Simulation summary

When the reaction Ru(tmm)(CO)3 → Ru(tmm)(CO)2* + CO (Ru(tmm)(CO)3 = tricarbonyl(trimethylenemethane)ruthenium) at a full inhibitor layer of (dimethylamino)trimethylsilane (bound by SiMe3(NMe2) + H* → SiC3H9* + C2H7N; 2.8 per nm²), less one molecule per cell, on Cu2O(100) slab with 5.6 bridge-bonded OH per nm² (native Cu oxide model) (1.43 nm² supercell, gas pressure 10 Pa) is calculated with transition-state theory on rev-vdW-DF2//r²SCAN+rVV10 (remark: not checked against measurements; with estimated vibrations), the log10 of the net rate per site in s⁻¹, ignoring competing reactions (150 °C) is -19.6, the log10 of the net rate per site in s⁻¹, ignoring competing reactions (250 °C) is -16.2 and the log10 of the net rate per site in s⁻¹, ignoring competing reactions (350 °C) is -13.9.
When the reaction O-[C4H12NSi]* + Hf(NMe2)4 → O-Hf(NMe2)3* + [C4H12NSi]NMe2 (Hf(NMe2)4 = tetrakis(dimethylamido)hafnium) at a full inhibitor layer of bis(dimethylamino)dimethylsilane (bound by SiMe2(NMe2)2 + H* → SiC4H12N* + C2H7N; 1.7 per nm²) on amorphous HfO2 with 6.7 OH per nm² (1.19 nm² cell, gas at 10 Pa) is calculated with transition-state theory on HSE06-D3(BJ)//r²SCAN+rVV10 (remark: not checked against measurements; a higher saddle may lie on the way; an unconfirmed saddle; one patch of a glass that a learned potential made; other bonds change too; with estimated vibrations), the log10 of the net rate per site in s⁻¹, ignoring competing reactions (150 °C) is -21.6, the log10 of the net rate per site in s⁻¹, ignoring competing reactions (250 °C) is -19.0 and the log10 of the net rate per site in s⁻¹, ignoring competing reactions (350 °C) is -17.2.
When the reaction Hf(NMe2)4 → C8H23HfN4* + H* (by C-H scission; Hf(NMe2)4 = tetrakis(dimethylamido)hafnium) at a full inhibitor layer of 3-hexyne (bound by hexyne → C6H9* + ½ H2; 3.3 per nm²) on Mo(110) (clean surface) (1.54 nm² supercell, gas pressure 10 Pa) is calculated with transition-state theory on rev-vdW-DF2//r²SCAN+rVV10 (remark: not checked against measurements; a product has no bond to the surface, and might desorb; assumes that the H is carried off; with estimated vibrations), the log10 of the net rate per site in s⁻¹, ignoring competing reactions (150 °C) is -26.0, the log10 of the net rate per site in s⁻¹, ignoring competing reactions (250 °C) is -22.3 and the log10 of the net rate per site in s⁻¹, ignoring competing reactions (350 °C) is -19.6.
When the reaction SiH3(nBu) → SiH2(nBu)* + H* (SiH3(nBu) = butylsilane) on W(110) (clean surface) (1.13 nm² supercell, gas pressure 10 Pa) is calculated with transition-state theory on r²SCAN+rVV10 (remark: this method missed its lab check on sticking probabilities; an upper limit; no saddle was found), the log10 of the net rate per site in s⁻¹, ignoring competing reactions (150 °C) is 4.4, the log10 of the net rate per site in s⁻¹, ignoring competing reactions (250 °C) is 4.4, the log10 of the net rate per site in s⁻¹, ignoring competing reactions (350 °C) is 4.4 and the log10 of the net rate per site in s⁻¹, ignoring competing reactions (450 °C) is 4.3.
We ran transition-state theory on ωB97M-V//r²SCAN+rVV10 on the reaction O-H* + Ru(EtCp)2 → O-Ru(EtCp)* + EtCpH (Ru(EtCp)2 = bis(ethylcyclopentadienyl)ruthenium) at a full inhibitor layer of 2,2,6,6-tetramethyl-3,5-heptanedione (enol) (bound by Hthd + OH* → C11H19O2* + H2O; 1.4 per nm²), less one molecule per cell, on amorphous SiO2 with 4.1 OH/nm² (1.45 nm² supercell, gas pressure 10 Pa) (remark: not checked against measurements; one patch of a glass that a learned potential made; the product can fall back, so it assumes a further step that takes 1 s; the slab has a lower form; with estimated vibrations) and found that its log10 of the net rate per site in s⁻¹, ignoring competing reactions (150 °C) is -12.4, its log10 of the net rate per site in s⁻¹, ignoring competing reactions (250 °C) is -12.8 and its log10 of the net rate per site in s⁻¹, ignoring competing reactions (350 °C) is -12.6.
When the reaction O-H* + AlMe2(OiPr) → O-AlMe2* + iPrOH (AlMe2(OiPr) = isopropoxodimethylaluminium) at a full inhibitor layer of (dimethylamino)trimethylsilane (bound by SiMe3(NMe2) + H* → SiC3H9* + C2H7N; 2.7 per nm²) on amorphous Al2O3 with 7.2 OH per nm² (1.11 nm² cell, gas at 10 Pa) is calculated with transition-state theory on optB88-vdW//r²SCAN+rVV10 (remark: not checked against measurements; from a constrained structure, not a true saddle; one patch of a glass that a learned potential made; the slab has a lower form; the top may be a constrained point on the way into the layer; with estimated vibrations), the log10 of the net rate per site in s⁻¹, ignoring competing reactions (150 °C) is -1.5, the log10 of the net rate per site in s⁻¹, ignoring competing reactions (250 °C) is -2.4 and the log10 of the net rate per site in s⁻¹, ignoring competing reactions (350 °C) is -3.0.
We ran transition-state theory on rev-vdW-DF2//r²SCAN+rVV10 on the reaction MeSO3H → O3SMe* + H* (by O-H scission; MeSO3H = methanesulfonic acid) on Cu(111) (clean surface) (0.88 nm² supercell, gas pressure 10 Pa) (remark: this method missed its lab check on sticking probabilities; assumes that the H is carried off) and found that its log10 of the net rate per site in s⁻¹, ignoring competing reactions (150 °C) is 2.1, its log10 of the net rate per site in s⁻¹, ignoring competing reactions (250 °C) is 1.7, its log10 of the net rate per site in s⁻¹, ignoring competing reactions (350 °C) is 1.5 and its log10 of the net rate per site in s⁻¹, ignoring competing reactions (450 °C) is 1.4.
We ran transition-state theory on optB88-vdW//r²SCAN+rVV10 on the reaction MeSH → SMe* + H* (by S-H scission, with the H going to the surface's N; MeSH = methanethiol) on bare (100) face of TiN (1.16 nm² supercell, gas pressure 10 Pa) (remark: r2SCAN+rVV10 missed its lab check on sticking probabilities; the product can fall back, so it assumes a further step that takes 1 s; with estimated vibrations) and found that its log10 of the net rate per site in s⁻¹, ignoring competing reactions (150 °C) is -5.1, its log10 of the net rate per site in s⁻¹, ignoring competing reactions (250 °C) is -6.6, its log10 of the net rate per site in s⁻¹, ignoring competing reactions (350 °C) is -7.5 and its log10 of the net rate per site in s⁻¹, ignoring competing reactions (450 °C) is -8.2.
We ran transition-state theory on HSE06-D3(BJ)//r²SCAN+rVV10 on the reaction [C4H12NSi]H* + Hf(NMe2)4 → [C4H12NSi]Hf(NMe2)3* + HNMe2 (Hf(NMe2)4 = tetrakis(dimethylamido)hafnium) at a full inhibitor layer of bis(dimethylamino)dimethylsilane (bound by SiMe2(NMe2)2 + 2 H* → SiC4H13N* + C2H7N; 2.0 per nm²) on a-WO3 with 4.1 OH/nm² (W native oxide model) (1.46 nm² supercell, gas pressure 10 Pa) (remark: not checked against measurements; a structure isn't fully relaxed; from a constrained structure, not a true saddle; one patch of a glass that a learned potential made; other bonds change too; the reference layer relaxed to a lower form; with estimated vibrations) and found that its log10 of the net rate per site in s⁻¹, ignoring competing reactions (150 °C) is -17.2, its log10 of the net rate per site in s⁻¹, ignoring competing reactions (250 °C) is -15.0 and its log10 of the net rate per site in s⁻¹, ignoring competing reactions (350 °C) is -13.5.
We ran transition-state theory on r²SCAN+rVV10 on the reaction HfCp2Me2 → Hf(C5H5)Me2* + C5H5* (HfCp2Me2 = bis(cyclopentadienyl)dimethylhafnium) on clean (001) surface of C54-type TiSi2 (1.57 nm² supercell, gas pressure 10 Pa) (remark: this method missed its lab check on sticking probabilities; a lower, reacted state exists; other bonds change too; the product can fall back, so it assumes a further step that takes 1 s; the saddle may be that of another motion; the slab has a lower form) and found that its log10 of the net rate per site in s⁻¹, ignoring competing reactions (150 °C) is 4.1, its log10 of the net rate per site in s⁻¹, ignoring competing reactions (250 °C) is 4.1, its log10 of the net rate per site in s⁻¹, ignoring competing reactions (350 °C) is 3.8 and its log10 of the net rate per site in s⁻¹, ignoring competing reactions (450 °C) is 1.4.
When the reaction N-H* + HfCl4 → N-HfCl3* + HCl at a full inhibitor layer of 2,2,6,6-tetramethyl-3,5-heptanedione (enol) (bound by Hthd + NH2* → C11H19O2* + NH3; 1.7 per nm²), less one molecule per cell, on a-Si3N4 with 4.3 NH2/nm² and 4.3 NH/nm² (1.16 nm² supercell, gas pressure 10 Pa) is calculated with transition-state theory on ωB97M-V//r²SCAN+rVV10 (remark: not checked against measurements; its edge-sharing tetrahedra may be unusually reactive; one patch of a glass that a learned potential made; the reference layer relaxed to a lower form; the slab has a lower form; with estimated vibrations), the log10 of the net rate per site in s⁻¹, ignoring competing reactions (150 °C) is -2.0, the log10 of the net rate per site in s⁻¹, ignoring competing reactions (250 °C) is 0.9 and the log10 of the net rate per site in s⁻¹, ignoring competing reactions (350 °C) is 2.8.
We ran transition-state theory on optB88-vdW//r²SCAN+rVV10 on the reaction Ru(EtCp)2 → C14H17Ru* + H* (by C-H scission; Ru(EtCp)2 = bis(ethylcyclopentadienyl)ruthenium) at a full inhibitor layer of 1,3-dimethylimidazol-2-ylidene (bound by IMe → C5H7N2* + ½ H2; 3.8 per nm²), less one molecule per cell, on Ru(0001) (clean surface) (1.57 nm² supercell, gas pressure 10 Pa) (remark: not checked against measurements; assumes that the H is carried off; with estimated vibrations) and found that its log10 of the net rate per site in s⁻¹, ignoring competing reactions (150 °C) is -0.3, its log10 of the net rate per site in s⁻¹, ignoring competing reactions (250 °C) is -0.6 and its log10 of the net rate per site in s⁻¹, ignoring competing reactions (350 °C) is -0.7.
We ran transition-state theory on rev-vdW-DF2//r²SCAN+rVV10 on the reaction O-H* + Hf(NO3)4 → O-Hf(NO3)3* + HNO3 on amorphous Ta2O5 with 4.7 OH/nm² (1.27 nm² supercell, gas pressure 10 Pa) (remark: this method missed its lab check on sticking probabilities; one patch of a glass that a learned potential made; the saddle may be that of another motion; the slab has a lower form) and found that its log10 of the net rate per site in s⁻¹, ignoring competing reactions (150 °C) is -0.9, its log10 of the net rate per site in s⁻¹, ignoring competing reactions (250 °C) is 1.9, its log10 of the net rate per site in s⁻¹, ignoring competing reactions (350 °C) is 2.8 and its log10 of the net rate per site in s⁻¹, ignoring competing reactions (450 °C) is 2.2.
We ran transition-state theory on rev-vdW-DF2//r²SCAN+rVV10 on the reaction N-H* + Ru(cymene)(chd) → N-Ru(chd)(cymene·H)* (Ru(cymene)(chd) = (1,3-cyclohexadiene)(p-cymene)ruthenium) on AlN(0001) with 0.75 ML NH2 + 0.25 ML NH3 on the surface Al atoms (1.00 nm² supercell, gas pressure 10 Pa) (remark: this method missed its lab check on sticking probabilities; a lower path may exist; crowded by its periodic images; the path runs on past a lower product; the polar slab has an unscreened field; the product can fall back, so it assumes a further step that takes 1 s; with estimated vibrations) and found that its log10 of the net rate per site in s⁻¹, ignoring competing reactions (150 °C) is -33.9, its log10 of the net rate per site in s⁻¹, ignoring competing reactions (250 °C) is -30.4, its log10 of the net rate per site in s⁻¹, ignoring competing reactions (350 °C) is -28.0 and its log10 of the net rate per site in s⁻¹, ignoring competing reactions (450 °C) is -26.3.
We ran transition-state theory on r²SCAN+rVV10 on the reaction O-H* + HfCl4 → O-HfCl3* + HCl at a full inhibitor layer of acetylacetone (enol) (bound by Hacac + OH* → C5H7O2* + H2O; 2.0 per nm²) on amorphous TiO2 with 4.1 OH per nm² (1.46 nm² cell, gas at 10 Pa) (remark: not checked against measurements; one patch of a glass that a learned potential made; with estimated vibrations) and found that its log10 of the net rate per site in s⁻¹, ignoring competing reactions (150 °C) is 3.7, its log10 of the net rate per site in s⁻¹, ignoring competing reactions (250 °C) is 4.1 and its log10 of the net rate per site in s⁻¹, ignoring competing reactions (350 °C) is 4.1.
When the reaction Si-H* + Hf(NMe2)4 → Si-NMe2* + HfH(NMe2)3 (Hf(NMe2)4 = tetrakis(dimethylamido)hafnium) on 4H-SiC(0001):H (one Si–H bond per topmost Si) (0.98 nm² supercell, gas pressure 10 Pa) is calculated with transition-state theory on optB88-vdW//r²SCAN+rVV10 (remark: r2SCAN+rVV10 missed its lab check on sticking probabilities; on the hexagonally stacked one of this polytype's two terraces; with estimated vibrations), the log10 of the net rate per site in s⁻¹, ignoring competing reactions (150 °C) is -21.3, the log10 of the net rate per site in s⁻¹, ignoring competing reactions (250 °C) is -18.2, the log10 of the net rate per site in s⁻¹, ignoring competing reactions (350 °C) is -16.2 and the log10 of the net rate per site in s⁻¹, ignoring competing reactions (450 °C) is -14.6.